{"formula": "ScSi (010) surface", "sg": "No. 63", "case": "outer planes as cut: Si/Si/Sc/Sc at depths of 0.0/1.6/2.2/4.4 Å, axes: 4.0 × 9.9 × 3.7 Å", "xc": "RPBE//rev-vdW-DF2", "remark": "not checked against measurements", "vacuum work function [eV]": 5.35}
{"formula": "fragmentation of adsorbed Ti(C2H5)Cl3 into TiCl3 and C2H5 adspecies on Al-terminated Al3Ti(110)", "xc": "r²SCAN+rVV10//rev-vdW-DF2", "remark": "this method puts whole depositions too far uphill; may include the slab's own magnetism", "reaction energy for separately adsorbed reactants and products [eV]": 0.31}
{"formula": "reaction Ru(cod)* + O* → Ru(cyclo[CCH2CH2CHCHCH2CH2CH])* + OH* on Ru(0001)", "case": "cod: 1,5-cyclooctadiene", "xc": "harmonic transition-state theory on RPBE//rev-vdW-DF2", "log10 of the forward rate constant in s⁻¹ at 200 °C, per site at unit coverages": 0.4, "log10 of the forward rate constant in s⁻¹ at 300 °C, per site at unit coverages": 2.6, "log10 of the forward rate constant in s⁻¹ at 400 °C, per site at unit coverages": 4.1, "log10 of the reverse rate coefficient in s⁻¹ per surface site at 300 °C, for unit coverages of the reacting species": 7.4}
{"formula": "H-covered Si(001)-2×1 with rebonded SB steps", "case": "reaction Si3H8(g) + H* → SiH3* + Si2H6(g) (exchange with a surface group; the molecule's Si atom gives one of its own H atoms to the leaving group, and takes the surface's) at a surface Si atom that is rebonded to a step, 4.73 nm² cell", "xc": "transition-state theory on ωB97M-V//r²SCAN+rVV10", "remark": "not checked against measurements; a lower path may exist", "lg(r/s⁻¹) per free surface site, gas → TS, 1 Torr, 400 °C": -9.2, "lg(r/s⁻¹) per free surface site, gas → TS, 1 Torr, 600 °C": -6.8, "lg(r/s⁻¹) per free surface site, gas → TS, 1 Torr, 800 °C": -5.2, "lg(r/s⁻¹) per free surface site, gas → TS, 1 Torr, 1000 °C": -4.1, "log10 k (s⁻¹) for barrier crossing from the adsorbed state, 400 °C": -1.7, "log10 k (s⁻¹) for barrier crossing from the adsorbed state, 600 °C": 1.6}